## dissociation of adsorbed SiCl₂F into adsorbed SiClF and Cl on the Si/Ti-terminated Ti₅Si₃(0001) surface
optB88-vdW//rev-vdW-DF2 results
remark: not checked against measurements; the program warned about an electronic state
reaction energy (each species adsorbed separately): -1.39 eV

## α-cristobalite SiO₂(101) slab bearing 4.9 single silanols (≡Si-OH) per square nanometer of surface, band of the antisymmetric Si-O stretch of O bonded to two Si (one mode per cell) at the reacting site before the step O-SiMe3* + MgCp2 → O-Mg(C5H5)* + Si(C5H5)Me3 (earlier: SiMe3(NMe2) binds at O-H and loses NMe2 as HNMe2), 1.6 nm² cell
r²SCAN+rVV10 results
remark: not checked against measurements
infrared intensity (per cell, field normal to the surface): 320 km/mol

## a-Ga-Zn-O (cation ratio Ga:Zn = 1:2), O atom (neighbours Zn at 1.87 Å (which has 4 O), Zn at 1.88 Å (4 O), Zn at 1.93 Å (4 O); 2.84 Å from the defect) at an O vacancy with one H 3.9 Å away (charge -1; as H on metal; the missing O was bonded to 4 Zn; the metals nearest to the vacant site are Zn at 1.6 Å, Zn at 1.8 Å, Zn at 1.9 Å, Zn at 2.1 Å and Zn at 2.9 Å)
LAK on r²SCAN geometries results
remark: such values missed their lab check; a learned potential made the glass; it may ionize in a larger cell; metals trap two of the electrons, and in HSE06 such forms are almost never as stable as charge +1
quadrupole coupling C_Q of ¹⁷O: 4.08 MHz
field-gradient asymmetry η: 0.62

## unmodified iridium (111), ordered monolayer of the alcohol C4H10O (R-OH → RO* + ½ H2, R = butyl), 3.93 molecules per nm², 1 per cell
BEEF-vdW on rev-vdW-DF2 geometries results
remark: not checked against measurements; a thicker slab probably binds a little more strongly
reaction energy per molecule (from the uncoated surface and the gas, negative if favourable): 0.12 eV